Crystal  Space group  Case  experimental value  Functional  Result
Ni2InSbO6  R3  -  -  r2SCAN+U  magnetic moment per atom 0.00 μB per atom
YMgAu4  C2/m  (001) surface, ending in Au over Au and Y  -  r2SCAN  WF 4.54 eV
21R-silicon carbide  -  (01-12) slab, terminated by C over Si and C, from the bulk band edges  SiC (cubic, F-43m): ionisation energy = 7 eV (photoemission threshold)  HSE06  valence band maximum below the vacuum level 6.45 eV
VFeP  Pnma  (210) surface, ending in P over V  -  r2SCAN  Δz of surface P (positive away from the slab center) 0.10 Å